Ta2Pt3S8 (Pbam) (at 600 K) was studied in r2SCAN meta-GGA, where its cubic force at classical thermal amplitudes (% of harmonic) equals 21, its four-phonon percentage of the total scattering rate of heat-carrying phonons equals 11 and its Wigner coherence term as a percentage of total κ_L equals 2.
Within r2SCAN+rVV10, CdAlAsSe (R3m, rhombohedral) (600 K) is found to have a cubic force at classical thermal amplitudes (% of harmonic) of 27, a four-phonon percentage of the total scattering rate of heat-carrying phonons of 29 and a Wigner coherence term as a percentage of total κ_L of 2.
AlCrSe3 (Pnma, orthorhombic) (600 K) was studied in r2SCAN meta-GGA, where its cubic force at classical thermal amplitudes (% of harmonic) equals 23, its four-phonon percentage of the total scattering rate of heat-carrying phonons equals 10 and its Wigner coherence term as a percentage of total κ_L equals 2.
Within r2SCAN+rVV10, Hg2GeO4 (Fddd, orthorhombic) (600 K) is found to have a cubic force at classical thermal amplitudes (% of harmonic) of 25, a four-phonon percentage of the total scattering rate of heat-carrying phonons of 26 and a Wigner coherence term as a percentage of total κ_L of 25.
BaAl2Se4 (Cccm, orthorhombic) (300 K) was studied in r2SCAN+rVV10, where its cubic force at classical thermal amplitudes (% of harmonic) equals 17, its four-phonon percentage of the total scattering rate of heat-carrying phonons equals 6 and its Wigner coherence term as a percentage of total κ_L equals 4.
Sr2ZnReO6 (I4/m, tetragonal) (300 K) was studied in r2SCAN meta-GGA, where its cubic force at classical thermal amplitudes (% of harmonic) equals 16, its four-phonon percentage of the total scattering rate of heat-carrying phonons equals 14 and its Wigner coherence term as a percentage of total κ_L equals 26.
MgAl2TeSe3 (P1, triclinic) (300 K) was studied in r2SCAN+rVV10, where its cubic force at classical thermal amplitudes (% of harmonic) equals 18, its four-phonon percentage of the total scattering rate of heat-carrying phonons equals 8 and its Wigner coherence term as a percentage of total κ_L equals 1.
Within r2SCAN+rVV10, HgCdTe2 (Cm) (at 300 K) is found to have a cubic force at classical thermal amplitudes (% of harmonic) of 26, a four-phonon percentage of the total scattering rate of heat-carrying phonons of 39 and a Wigner coherence term as a percentage of total κ_L of 14.
SrTi(PO4)2 (C2/c, monoclinic) (300 K) was studied in r2SCAN meta-GGA, where its cubic force at classical thermal amplitudes (% of harmonic) equals 14, its four-phonon percentage of the total scattering rate of heat-carrying phonons equals 9 and its Wigner coherence term as a percentage of total κ_L equals 16.
Within r2SCAN meta-GGA, TiMnIrSn (F-43m, cubic) (300 K) is found to have a cubic force at classical thermal amplitudes (% of harmonic) of 19, a four-phonon percentage of the total scattering rate of heat-carrying phonons of 8 and a Wigner coherence term as a percentage of total κ_L of 9.
SbTeI (C2/m) (at 600 K) was studied in r2SCAN+rVV10, where its cubic force at classical thermal amplitudes (% of harmonic) equals 27, its four-phonon percentage of the total scattering rate of heat-carrying phonons equals 20 and its Wigner coherence term as a percentage of total κ_L equals 15.
RbNdO2 (R-3m) (at 300 K) was studied in r2SCAN meta-GGA, where its cubic force at classical thermal amplitudes (% of harmonic) equals 20, its four-phonon percentage of the total scattering rate of heat-carrying phonons equals 14 and its Wigner coherence term as a percentage of total κ_L equals 3.
Ga2Al2Sb2O9 (Pbam, orthorhombic) (300 K) was studied in r2SCAN meta-GGA, where its cubic force at classical thermal amplitudes (% of harmonic) equals 14, its four-phonon percentage of the total scattering rate of heat-carrying phonons equals 18 and its Wigner coherence term as a percentage of total κ_L equals 9.
GaAl3N4 (P-43m, cubic) (600 K) was studied in r2SCAN meta-GGA, where its cubic force at classical thermal amplitudes (% of harmonic) equals 17, its four-phonon percentage of the total scattering rate of heat-carrying phonons equals 4 and its Wigner coherence term as a percentage of total κ_L equals 1.
NaHg2O2I (P6222) (at 300 K) was studied in r2SCAN meta-GGA, where its cubic force at classical thermal amplitudes (% of harmonic) equals 20, its four-phonon percentage of the total scattering rate of heat-carrying phonons equals 17 and its Wigner coherence term as a percentage of total κ_L equals 13.
Na2GeO3 (Cmc21, orthorhombic) (600 K) was studied in r2SCAN meta-GGA, where its cubic force at classical thermal amplitudes (% of harmonic) equals 26, its four-phonon percentage of the total scattering rate of heat-carrying phonons equals 18 and its Wigner coherence term as a percentage of total κ_L equals 21.